NiSnSeS2 in C2/m
functional: LDA
hole mass (harmonic mean over directions): 1.165 m_e